Computed values

MgReN2 [P63/mmc] was studied in MACE-MPA-0 (machine-learned potential), where its formation energy equals -0.36 eV per atom.

a (11-20)-oriented sodium yttrium chloride surface [R-3] (10.5 Å thin film) was studied in DFT (r2SCAN), where its ionization potential equals 7.32 eV.

In experiments on HfS2 (P-3m1), the band gap is 1.96 eV (n-type). Within DFT (PBEsol), a sheet of 1T-HfS2 [P-3m1] (5 layers) is found to have a calculated band gap of 0.97 eV.

Within DFT (PBE), MgCuO2 [I41/amd] is found to have a density of states within about 0.2 eV of the Fermi level of 0.526 states/eV per atom.

A two-dimensional structure of In2TeSe [R3m] (1 ML) was studied in PET-OMAD-S+D3(BJ) (machine-learned potential), where its formation energy equals -0.19 eV per atom.

Within DFT (PBE), a (100)-oriented GeSi3 surface [Fmm2] (7.8-Å-thick slab passivated with hydrogen) (remark: doubtful: it includes the strain energy of another functional's geometry) is found to have a surface energy relative to the bulk and H2 molecules of 0.206 J/m².

the Co-Pd compound Co2Pd [Immm] was studied in PW91, where its calculated band gap equals 0.00 eV.

Within rSCAN, a Bi substitutional on Si in Y5Si3 (yttrium silicide) [P63/mcm] (8.33% Bi doping) is found to have a density of states within about 0.4 eV of the Fermi level of 0.581 states/eV per atom.

Within BLYP, a neutral Y vacancy defect in YRu2Si2 (yttrium ruthenium silicide) [I4/mmm] (25-atom cell, chemical potentials of the pure elements) (remark: doubtful: it includes the strain energy of another functional's geometry) is found to have a formation energy of 3.62 eV.

A two-dimensional structure of WMoS4 (tungsten molybdenum sulfide) [Pmma] (2-layer slab) was studied in optB88-vdW, where its cleavage energy equals 0.45 J/m².

CdMgSTe [P3m1] (biaxially strained by +1% in the ordered crystal's own (0001) plane) was studied in HSE03, where its calculated widest gap near the Fermi level equals 1.351 eV and its calculated gap between filled and empty levels equals 1.351 eV.

Within r2SCAN+D3(BJ), SnGeSSe3 [Cm] is found to have a hole mass (harmonic mean over directions) of 0.640 m_e.

Within SevenNet-l3i5 (machine-learned potential), a (101)-oriented argentic oxide surface [P42/mmc] (5.6 Å thin film) is found to have a surface energy of 0.34 J/m².

a (11-20)-oriented Ga2NP surface [P3m1] (7.0 Å thin film) was studied in DFT (PBEsol), where its mean distance to the nearest neighbour equals 1.998 Å, its distance between the film's outermost nuclei equals 6.347 Å and its shortest distance between two atoms equals 1.853 Å.

TiZrSrBaO6 [Pmmm] was studied in MACE-MPA-0+D3(BJ) (machine-learned potential), where its bulk modulus equals 164 GPa.

a (11-20)-oriented GaInSbAs surface [P3m1] (6.6 Å thin film) was studied in DFT (PBE), where its ionization potential equals 5.04 eV.

A neutral Pt-on-Ge antisite (site 2 of 3) in Pt8Ge3Si5 [Cm] (32-atom cell) was studied in DFT (PBEsol), where its density of states within about 0.4 eV of the Fermi level equals 0.255 states/eV per atom.

Within DFT (PBEsol), the (11-20) surface of HfZrN2 [P-6m2] (6.3 Å film) is found to have a work function of 3.86 eV.

Zr3Te2S [R32] was studied in SevenNet-l3i5 (machine-learned potential), where its volume equals 22.5 Å³ per atom.

BaPd2SbBi [Pmm2] was studied in DFT (PBEsol), where its density of states within about 0.4 eV of the Fermi level equals 0.522 states/eV per atom.

A neutral Si vacancy defect (next to 3 Mo, 5 Si and 2 W) in VWMo2Si8 (vanadium tungsten molybdenum silicide) [I-4m2] (24 atoms/cell) was studied in DFT (r2SCAN), where its density of states within about 0.4 eV of the Fermi level equals 0.401 states/eV per atom.

Within PBEsol+D3(BJ), a neutral C interstitial in smithsonite (ZnCO3) [R-3c] (40-atom cell, from the pure elements) (remark: doubtful: it includes the strain energy of another functional's geometry) is found to have a formation energy of 4.86 eV.

Within PBE+D3(BJ), InGaSe2 [Cm] is found to have a lattice constant a of 11.14 Å, a lattice constant b of 3.967 Å, a density of 5.783 g/cm³, a mean distance to the nearest neighbour of 2.577 Å, a β of the conventional cell of 109.8 ° and a mean distance from Ga to its 4 nearest neighbours of 2.553 Å.

Within DFT (PBE), a (010) slab of SrCaSi (strontium calcium silicide) [Pnma] (7.3 Å thin film) (remark: doubtful: it includes the strain energy of another functional's geometry) is found to have a surface energy of 0.75 J/m².

MoWS2Se2 [Pm] was studied in optB86b-vdW (remark: doubtful: it includes the strain energy of another functional's geometry), where its formation energy equals -0.82 eV per atom.

A neutral Ti vacancy (site 3 of 3) in TiSiC2 [P3m1] (36-atom cell, from the pure elements) was studied in DFT (r2SCAN), where its formation energy equals 7.82 eV.

A Si substitutional on Al in InAlGa2Sb4 (indium aluminum gallium antimonide) [Pmm2] (substitution level 1/4) was studied in DFT (PBE), where its lattice constant a equals 4.462 Å, its lattice constant b equals 8.979 Å, its lattice constant c equals 6.341 Å, its mean distance from the doped site to its 4 nearest neighbours equals 2.661 Å and its change in volume per atom equals 0.412 %.

lithium nitride hydride [I41/a] was studied in LAK, where its calculated band gap equals 2.57 eV.

Within DFT (PBEsol), the Fe-Co-Pd compound FeCo2Pd5 [Pm] is found to have a net magnetic moment of 1.03 μB per atom.

A Cd substitutional on In (6-fold site) in GaIn2SeS3 [P3m1] (substitution level 1/8) was studied in r2SCAN+D3(BJ), where its substitution energy equals -0.92 eV.

Within hybrid DFT (HSE06), the (100) surface of SnGeSi [C2/m] (12.4 Å film, hydrogen-capped) is found to have an ionization potential of 4.75 eV.

A two-dimensional structure of HfSSe [P3m1] (1 ML) was studied in DFT (r2SCAN) (remark: doubtful), where its ionization potential equals 6.01 eV.